Computed values

r²SCAN predicts that a (150)-oriented HfTiZnN surface (Cmcm) has a surface energy per unit area of 1.80 J/m^2. r²SCAN predicts that a (100)-oriented Ca6ZrO8 surface (Fm-3m) has a surface energy per unit area of 0.83 J/m^2. r²SCAN gives the (201) surface of CaCe2ThN4 (Cmmm) a surface energy per unit area of 0.81 J/m^2. r2SCAN+rVV10 predicts that a (110)-oriented La3AsS6 surface (Cmc2_1) has a surface energy per unit area of 0.61 J/m^2. r²SCAN predicts that a (131)-oriented Hf2ZrC2 surface (C2/m) has a surface energy per unit area of 1.99 J/m^2. r²SCAN predicts that the (10-13) surface of TaZn2 (P63/mmc) has a surface energy per unit area of 2.22 J/m^2. r²SCAN predicts that a (112)-oriented Sr2Al7Ge surface (P4mm) has a surface energy per unit area of 0.74 J/m^2. r²SCAN predicts that a (411)-oriented CaPd8 surface (I4/mmm) has a surface energy per unit area of 1.45 J/m^2. r²SCAN predicts that the (0001) surface of SrGa2O4 (P63) has a surface energy per unit area of 1.19 J/m^2. r²SCAN predicts that a (331)-oriented Sc6In2N surface (Fm-3m) has a surface energy per unit area of 1.43 J/m^2. r²SCAN predicts that a (100)-oriented Tl2GeS3 surface (P-1) has a surface energy per unit area of 0.09 J/m^2. r²SCAN gives a (11-21)-oriented HfPtAl surface (P-62m) a surface energy per unit area of 1.84 J/m^2. r2SCAN+rVV10 predicts that a (20-1)-oriented monoclinic LuAM surface has a surface energy per unit area of 1.58 J/m^2. r²SCAN gives a (2-1-19)-oriented Y8TiN6 surface (R-3) a surface energy per unit area of 1.10 J/m^2. r²SCAN gives the (100) surface of Hf2CoAl8 (P4/mmm) (no spin) a surface energy per unit area of 1.70 J/m^2. GGA-PBEsol predicts that a (221)-oriented Ti6AuIn surface (Pm-3) has a surface energy per unit area of 2.23 J/m^2. r²SCAN gives the (001) surface of SrLa2O4 (Cmce) (remark: may be polar) a surface energy per unit area of 1.56 J/m^2. r²SCAN gives a (131)-oriented Nb2Cr2C3 surface (Cmcm) a surface energy per unit area of 2.18 J/m^2. r²SCAN predicts that a (211)-oriented La3GdO surface (Pm-3m) has a surface energy per unit area of 0.89 J/m^2. r²SCAN predicts that the (100) surface of ScZr2In (I4/mmm) has a surface energy per unit area of 1.50 J/m^2. r²SCAN predicts that a (10-1)-oriented CaLaCoNbO6 surface (Pc) has a surface energy per unit area of 1.28 J/m^2. r²SCAN predicts that the (010) surface of PtSn4 (Ccce) has a surface energy per unit area of 0.44 J/m^2. r2SCAN+rVV10 predicts that the (110) surface of CuIn3Se5 (P1) has a surface energy per unit area of 0.57 J/m^2. r²SCAN gives the (110) surface of HfTiIr6 (P4/mmm) a surface energy per unit area of 2.96 J/m^2.